Relaxed structures from a DFT study of interstitial O near the interface of Hf0.5Zr0.5O2/SiO2 on Si(001)

They can include metastable forms and reference structures, such as a clean host or a free molecule. Learned potentials proposed many of the starting structures, and made any amorphous part.

A periodic cell (H8Hf34O261Si244Zr32, charge -2), relaxed in HSE06:
579
Lattice="10.8885 10.8885 0 -10.8885 10.8885 0 1.0861 -0.355 38.0228" pbc="T T T"
O -8.025 13.617 0.2
O 2.854 13.608 0.201
O -2.566 18.997 0.245
O -2.552 8.123 0.273
Si -1.409 9.275 0.297
Si -6.853 14.746 0.31
Si 4.021 14.742 0.327
Si -1.43 20.156 0.274
Si 1.601 1.73 0.439
Si 2.035 7.069 0.35
Si -6.772 9.385 0.441
Si 1.595 12.598 0.411
Si 2.007 17.937 0.386
Si -3.662 6.972 0.538
Si 4.133 9.412 0.451
Si -3.682 17.85 0.497
Si -1.706 3.577 0.633
Si -3.383 12.681 0.593
Si 7.507 12.689 0.577
Si -1.704 14.453 0.62
Si 0.267 8.143 1.55
Si -8.05 10.942 1.632
Si 2.839 10.949 1.64
Si 0.246 19.039 1.552
Si 3.025 5.472 1.72
Si -2.402 10.908 1.737
Si 8.482 10.909 1.721
Si -5.21 13.673 1.679
Si 5.678 13.672 1.677
Si 3.019 16.351 1.745
Si -2.561 5.381 1.835
Si -5.246 8.19 1.766
Si 5.647 8.188 1.758
Si -2.57 16.267 1.804
Si 0.105 2.763 1.87
Si 0.106 13.637 1.855
Si -1.079 6.795 3.008
Si -9.355 9.532 3.002
Si 1.543 9.529 3.006
Si -6.61 12.266 2.988
Si 4.28 12.27 2.995
Si -1.096 17.68 2.998
Si 1.564 4.164 3.072
Si -6.544 6.8 3.14
Si 4.345 6.802 3.132
Si -3.849 9.57 3.062
Si 7.042 9.57 3.055
Si 1.556 15.037 3.077
Si -1.104 1.291 3.199
Si -3.957 4.104 3.176
Si -1.098 12.182 3.205
Si -3.954 14.996 3.168
Si -2.534 2.704 4.447
Si -7.974 8.192 4.391
Si -2.472 8.162 4.375
Si 2.921 8.19 4.396
Si -5.255 10.914 4.392
Si 5.637 10.913 4.391
Si -7.956 13.629 4.378
Si -2.533 13.596 4.446
Si 2.933 13.628 4.387
Si 0.214 16.373 4.444
Si -2.475 19.051 4.373
Si -5.241 5.466 4.545
Si 0.223 5.486 4.452
Si -10.626 10.835 4.494
Si 0.265 10.831 4.499
Si -5.241 16.356 4.538
Si -1.15 4.088 5.777
Si 4.256 4.079 5.801
Si -3.823 6.833 5.806
Si 1.577 6.841 5.786
Si -6.601 9.542 5.764
Si -1.144 9.493 5.799
Si 4.295 9.542 5.766
Si -3.903 12.25 5.783
Si 6.989 12.247 5.786
Si -9.279 12.259 5.784
Si 1.613 12.256 5.79
Si -1.153 14.98 5.777
Si 4.257 14.969 5.81
Si -3.826 17.724 5.803
Si 1.572 17.732 5.779
Si -1.142 20.384 5.794
Si 0.219 2.723 7.132
Si 2.917 5.466 7.137
Si -5.223 8.189 7.135
Si 5.67 8.189 7.138
Si -2.522 10.881 7.112
Si 8.375 10.883 7.113
Si -5.25 13.614 7.138
Si 0.219 13.615 7.129
Si 5.645 13.615 7.142
Si 2.915 16.363 7.135
Si -2.491 5.444 7.166
Si 0.212 8.152 7.167
Si -7.936 10.905 7.158
Si 2.96 10.904 7.162
Si -2.493 16.337 7.164
Si 0.214 19.047 7.163
Si -1.165 1.359 8.477
Si -3.882 4.079 8.5
Si 1.566 4.109 8.488
Si -6.588 6.809 8.491
Si -1.14 6.801 8.537
Si 4.303 6.804 8.486
Si -9.313 9.529 8.498
Si -3.86 9.544 8.498
Si 1.58 9.522 8.493
Si 7.043 9.543 8.496
Si -1.169 12.247 8.466
Si -6.573 12.263 8.52
Si 4.323 12.264 8.524
Si -3.889 14.968 8.49
Si 1.566 15.005 8.482
Si -1.138 17.696 8.53
Si 2.957 2.779 9.835
Si 0.173 10.861 9.812
Si 11.063 10.868 9.832
Si -2.542 13.591 9.84
Si 2.96 13.678 9.826
Si -5.236 5.444 9.86
Si 0.215 5.433 9.883
Si 5.653 5.443 9.857
Si -7.931 8.181 9.857
Si -2.524 8.17 9.871
Si 2.96 8.173 9.851
Si 8.378 8.175 9.876
Si -5.197 10.906 9.866
Si 5.711 10.907 9.86
Si 8.357 13.594 9.858
Si 0.216 16.332 9.876
Si 1.567 12.265 11.043
Si 1.566 1.379 11.076
Si -1.197 4.083 11.203
Si -3.9 6.814 11.221
Si 1.593 6.81 11.208
Si 7 6.809 11.209
Si -6.532 9.532 11.203
Si -1.181 9.532 11.244
Si 4.379 9.519 11.179
Si -1.204 14.972 11.17
Si 1.591 17.707 11.212
Si 4.321 4.1 11.262
Si 9.715 9.535 11.266
Si -3.863 12.244 11.274
Si 7.035 12.242 11.285
Si 4.32 14.994 11.269
Si 0.184 2.656 12.441
Si -7.92 10.974 12.408
Si 2.991 10.973 12.35
Si 0.168 13.536 12.391
Si -2.551 5.463 12.578
Si 2.973 5.508 12.599
Si -5.209 8.173 12.638
Si 0.218 8.164 12.552
Si 5.701 8.168 12.627
Si -5.205 13.619 12.649
Si -2.542 16.342 12.56
Si 2.967 16.405 12.604
Si 0.231 19.057 12.578
Si -2.559 10.841 12.672
Si 8.338 10.845 12.697
Si 5.679 13.613 12.651
Si 1.538 4.05 13.718
Si 1.69 9.601 13.665
Si 1.525 14.911 13.666
Si -9.217 9.603 13.753
Si -1.156 6.824 13.928
Si -6.606 12.215 13.923
Si -1.108 12.212 13.881
Si 4.28 12.184 13.904
Si 9.792 12.208 13.926
Si -1.148 17.69 13.915
Si 4.277 6.897 14.035
Si -3.863 15.005 14.015
Si 7.005 15.007 14.022
Si -6.644 6.924 14.063
Si -3.875 9.479 14.138
Si 7.018 9.467 14.15
Si 2.609 13.383 15.026
Si 0.056 16.045 15.04
Si 2.631 2.529 15.08
Si 0.041 5.188 15.068
Si 3.278 8.753 15.149
Si 0.558 11.056 15.067
Si 0.565 0.185 15.171
Si -2.167 2.964 15.179
Si -7.584 8.812 15.228
Si -5.765 10.423 15.214
Si 5.094 10.383 15.209
Si -2.161 13.836 15.18
Si 5.875 5.748 15.328
Si -5.048 5.755 15.323
Si -2.653 7.846 15.468
Si 8.267 7.83 15.463
O 1.569 1.399 15.579
O -1.058 4.088 15.641
O 1.554 12.253 15.566
O -1.036 14.948 15.634
O -3.833 6.76 15.723
O 7.077 6.762 15.761
H 0.869 16.669 16.102
H 0.803 5.814 16.168
O 3.047 14.242 16.329
O 3.046 3.313 16.433
O 0.242 10.152 16.396
O -2.722 13.068 16.503
O 8.179 13.079 16.503
O 2.447 8.588 16.577
H -5.482 10.846 16.614
H 5.353 10.811 16.612
O 0.341 21.164 16.581
O 5.173 5.352 16.734
O -8.315 8.769 16.717
O 5.139 16.298 16.745
O -1.921 18.969 16.929
O -2.031 8.082 16.97
Si 1.224 9.303 17.39
Si 1.328 20.304 17.566
O -4.434 14.348 17.942
Si 2.589 14.275 17.883
O 6.499 14.44 17.887
O -0.787 16.783 17.91
Si 2.571 3.404 17.982
O -0.915 5.912 18.034
Si -3.013 13.573 18.02
Si 7.876 13.6 18.01
O 1.08 14.881 18.017
O 1.064 4.041 18.065
O 0.32 8.198 18.127
Si 5.331 15.523 18.147
Si -1.134 7.505 18.21
Si -5.55 15.498 18.158
Si -1.011 18.366 18.152
O 0.424 19.107 18.151
O 2.606 12.768 18.415
O -1.666 14.384 18.442
O -1.646 3.461 18.482
O 1.864 10.272 18.486
O 2.585 1.936 18.619
O 3.83 4.214 18.636
O 3.836 15.048 18.594
Si -0.371 15.374 18.61
Si -0.396 4.502 18.673
O -8.969 10.315 18.766
O 7.473 12.377 18.949
O -3.306 12.349 18.999
O -4.957 5.543 19.333
O 5.992 5.537 19.304
Si 1.958 11.632 19.338
Si -8.871 11.701 19.623
O -1.715 18.556 19.603
O -1.831 7.83 19.654
O 0.479 12.169 19.78
O 0.518 1.298 20.031
O -4.214 10.101 20.038
O 6.64 10.148 20.081
O -0.155 4.716 20.238
O -0.155 15.586 20.179
Si -3.329 11.442 20.335
Si 7.487 11.513 20.308
O -1.746 11.114 20.602
O 9.066 11.222 20.572
O 2.84 11.384 20.637
Si -4.472 5.237 20.858
O -7.974 11.571 20.944
Si -4.51 16.107 20.855
O -3.021 4.591 21.099
Si -0.442 11.917 21.076
O -3.041 15.513 21.141
Si -0.552 1.075 21.201
Si -1.475 18.805 21.197
Si -1.671 8.066 21.261
Hf 6.139 8.789 21.416
Hf -4.901 8.85 21.393
O -4.475 6.728 21.503
O 6.304 6.687 21.537
O -5.63 15.081 21.451
O 5.344 15.091 21.529
O -0.368 19.866 21.51
O 6.985 12.29 21.624
O 3.432 5.99 21.741
O -0.505 9.02 21.674
O -3.828 12.152 21.677
O -6.753 8.246 21.826
Zr -1.122 15.366 21.843
O 3.276 16.638 21.755
Zr -1.136 4.532 21.896
O 8.044 8.39 21.936
O -0.82 13.279 21.928
O -0.902 2.457 22.05
O -1.54 6.649 22.08
O -3.007 8.635 22.081
O 4.237 8.556 22.078
O -1.31 17.444 22.107
O 2.841 3.312 22.247
O 1.681 7.865 22.217
O 2.974 14.001 22.205
O 1.585 18.578 22.238
Si 3.909 4.519 22.26
O 0.449 11.255 22.275
Si 3.948 15.268 22.287
Si 3.06 18.091 22.422
Si 3.159 7.397 22.504
O 10.932 11.183 22.483
Hf 2.773 11.9 22.529
O -5.526 10.341 22.624
Hf -7.719 12.023 22.871
O 6.314 9.865 23.008
O 4.604 11.565 23.117
O 0.428 4.867 23.221
Zr 0.69 9.267 23.234
O 0.437 15.612 23.187
Zr 0.723 20.133 23.177
O -8.291 10.032 23.334
Zr -3.265 6.757 23.392
Zr -3.245 17.556 23.355
O 2.516 10.09 23.527
Hf 6.645 11.788 23.502
Hf -4.353 11.822 23.589
O -6.005 12.9 23.625
O 1.582 1.885 23.765
O 1.555 12.829 23.847
O -4.408 15.935 23.781
O 3.85 4.74 23.904
O -4.434 5.178 23.858
O 3.891 15.48 23.939
O -2.029 4.918 23.959
O -4.986 7.737 24.043
Hf -0.446 12.557 24.035
O -2.503 12.949 24.029
O -2.002 15.778 23.95
Hf -0.451 1.577 24.11
O 3.424 7.317 24.143
O 3.41 18.134 24.078
Hf 1.911 3.892 24.245
O 6.05 7.608 24.201
Zr -6.454 9.292 24.215
Zr 4.483 9.7 24.235
O 8.378 12.809 24.27
Hf 1.899 14.761 24.29
O 5.877 13.278 24.601
O 0.624 18.744 24.725
Zr -0.421 6.035 24.844
O -2.092 7.483 24.849
O 0.606 7.868 24.757
O -0.269 10.725 24.762
Zr -0.418 16.908 24.763
O -2.039 18.337 24.793
O -4.625 10.193 24.913
O 10.673 10.653 24.873
Hf 5.115 6.015 25.015
Zr -3.378 14.582 25.033
Zr 7.418 14.608 24.993
Hf 5.05 16.937 25.069
O -7.145 11.266 25.189
O 0.147 3.153 25.339
O 6.166 10.593 25.372
O 0.087 14.026 25.378
O 1.457 5.554 25.538
O 3.714 11.446 25.503
O 1.436 16.412 25.479
O -4.326 12.586 25.61
O -5.293 14.95 25.897
O 2.743 3.044 25.952
Hf 2.239 7.437 26.033
O 3.74 8.922 26.037
O -7.199 8.771 26.081
Zr -6.283 13.133 26.081
Zr 4.484 13.26 26.131
O 2.676 14.017 26.064
O 5.616 15.132 26.09
Hf 2.141 18.225 26.125
O 6.899 6.051 26.286
O -4.166 6.425 26.373
O 3.851 6.175 26.6
O -2.193 9.749 26.573
O 3.763 16.994 26.599
O -1.081 6.01 26.693
O 8.593 9.718 26.733
O -1.015 16.827 26.653
Hf 8.412 7.507 26.8
Zr -4.007 10.635 26.788
O -2.954 3.722 26.922
Hf -2.53 7.638 26.876
Hf 10.456 10.435 26.895
Hf -0.267 10.492 26.863
O 1.507 0.805 26.998
O 1.349 9.161 26.999
Zr -7.869 10.453 26.998
O -2.882 14.491 26.96
O 1.235 20.015 26.979
O -0.893 1.502 27.116
O 1.509 11.699 27.06
O -0.935 12.372 27.112
Hf 0.942 2.722 27.212
Zr 3.141 10.45 27.226
Zr 6.613 10.385 27.26
Hf 0.914 13.605 27.294
O -6.069 11.512 27.475
O 6.742 8.355 27.611
O 4.846 11.971 27.639
O -4.309 8.848 27.695
Zr -4.392 5.006 27.918
Zr -4.359 15.61 27.854
O 1.911 6.941 28.13
O -0.887 7.927 28.143
O 7.341 12.055 28.146
O -5.858 14.046 28.1
O 1.892 17.757 28.145
O -0.903 18.733 28.15
O -0.472 3.946 28.273
O -3.53 11.901 28.3
O -0.547 14.795 28.337
O 2.308 3.714 28.398
Hf 8.859 13.423 28.411
O 4.866 14.682 28.431
Zr 3.221 5.489 28.48
O 4.85 9.574 28.503
Hf -2.001 13.334 28.501
O 2.192 14.676 28.489
O -2.833 6.209 28.61
Zr 3.385 16.338 28.608
O -2.881 16.931 28.613
Hf -0.908 5.891 28.848
O 5.189 6.013 28.932
O -5.669 6.455 28.934
O -0.336 10.373 28.937
Hf -0.949 16.721 28.877
O -8.086 9.643 28.962
O 10.593 10.317 28.98
Zr 0.801 8.604 29.136
Zr 0.83 19.379 29.077
O 2.478 9.961 29.224
Hf 5.813 7.891 29.319
Zr -5.224 12.551 29.326
Zr 5.692 12.878 29.411
O 0.916 1.881 29.488
Hf -5.108 8.349 29.503
O 0.824 12.799 29.481
O -3.642 14.268 29.481
O 7.306 14.412 29.48
O -5.482 10.454 29.867
O -7.165 12.342 29.98
O 3.738 12.47 30.004
O 0.202 6.943 30.242
Hf 2.379 2.935 30.314
O 5.861 11.125 30.267
O 9.241 12.799 30.321
O 0.188 17.822 30.258
O 2.931 5.069 30.416
O 7.363 8.236 30.42
Hf 4.058 10.359 30.411
O -1.691 12.772 30.426
Hf 2.305 13.817 30.357
O -3.524 8.184 30.531
O 2.969 15.992 30.509
Hf -7.354 10.326 30.637
Zr -0.007 11.39 30.73
Zr 10.841 11.411 30.657
O -1.314 4.683 30.855
O 4.602 8.415 30.9
O -1.412 15.594 30.875
O -6.491 8.462 31.018
O 0.958 20.275 30.983
O 0.623 9.388 31.068
O -5.071 13.383 31.354
O 5.802 13.75 31.412
Zr -3.008 14.13 31.49
Zr 7.912 14.228 31.498
O 1.974 0.876 31.729
O 1.085 3.708 31.744
O 0.996 14.7 31.724
O 1.836 11.949 31.759
Si 7.696 8.463 31.97
Si -0.279 4.507 32.066
Si -3.191 8.45 32.081
Si -0.375 15.458 32.089
O 3.509 3.396 32.176
O -3.695 5.07 32.248
O -3.841 15.845 32.17
Hf 0.26 18.798 32.231
O 2.413 7.268 32.279
Hf 0.213 7.855 32.263
O 3.388 14.3 32.29
O -1.718 18.829 32.252
O -1.76 7.845 32.393
O -3.393 10.015 32.386
O 7.446 9.99 32.409
O 9.852 11.048 32.378
O 2.376 18.138 32.389
Zr 2.545 5.232 32.513
O 3.324 9.95 32.529
O -1.008 11.124 32.477
Si -6.06 13.504 32.638
Zr 2.431 16.112 32.551
O 0.371 5.811 32.742
O 7.772 12.657 32.687
Si 4.793 13.627 32.665
O 6.535 7.633 32.845
O -7.657 9.866 32.825
O -3.138 12.651 32.802
O 0.26 16.765 32.781
O -4.394 7.689 32.949
Hf 4.075 8.027 32.943
O 4.743 6.019 33.018
Si 8.366 11.191 32.989
Si 2.801 11.441 32.965
O 4.303 12.111 32.993
Hf -6.82 7.963 33.062
Si -2.496 11.199 33.056
Si -8.128 11.388 33.116
O -6.628 12.047 33.079
O 4.777 16.885 33.088
O -1.075 3.599 33.188
Si -4.476 6.024 33.25
Si 6.391 5.995 33.178
O -1.124 14.498 33.199
O -5.469 14.246 33.971
O 5.414 14.31 34.014
O 0.295 19.636 34.045
O 0.315 8.734 34.053
O 1.927 0.801 34.436
O 2.059 11.608 34.385
O 2.48 5.293 34.479
O 2.421 16.147 34.525
O 8.221 11.023 34.62
O -3.678 16.749 34.593
O -3.692 5.915 34.68
O -2.688 10.961 34.672
Si -0.884 3.464 34.837
O 3.443 7.723 34.838
Si -0.884 14.305 34.836
O 3.429 18.554 34.944
O 0.633 2.909 35.219
O 0.634 13.705 35.166
O -1.234 4.934 35.398
O -1.583 7.482 35.417
O -2.07 13.379 35.394
O 8.807 13.434 35.374
O -1.244 15.773 35.42
O -1.606 18.34 35.36
O 3.479 2.574 35.477
Si 2.508 6.55 35.488
Si -0.094 8.168 35.486
Si 1.988 12.781 35.504
O 3.485 13.445 35.481
Si -5.785 13.72 35.487
Si 5.098 13.734 35.504
Si 2.455 17.392 35.542
Si -0.127 19.046 35.464
Si 1.961 1.97 35.559
Si -2.373 6.086 35.607
O 6.202 12.526 35.649
Si -2.385 16.939 35.564
Si -3.093 12.148 35.677
Si 7.806 12.183 35.651
O -4.697 12.504 35.657
O 1.006 7.046 35.863
O 0.958 17.925 35.875
O -0.064 9.247 36.737
O -5.457 14.718 36.742
O -0.106 20.132 36.712
O 5.422 14.724 36.767
O 2.965 5.966 36.946
O 1.879 1.268 37.024
O 1.896 12.103 36.987
O 2.881 16.805 37.007
O -2.98 5.995 37.115
O -3.016 16.891 37.068
O -2.763 11.683 37.185
O 8.157 11.706 37.152
H -0.136 3.665 37.335
H -5.04 9.596 37.252
H 5.877 9.636 37.273
H -0.125 14.518 37.318
O -6.773 7.9 38.014
O 4.127 7.94 38.002
